DFT results

rhombohedral P₄Te₃ (space group R3̄m, #166) was studied in r2SCAN, where its density equals 5.130 g/cc, its average nearest-neighbor distance ⟨dNN⟩ equals 2.645 angstrom, its cell length a equals 3.800 angstrom, its unit-cell parameter c equals 39.35 angstrom and its average P-site bond length (first coordination sphere) equals 2.661 angstrom.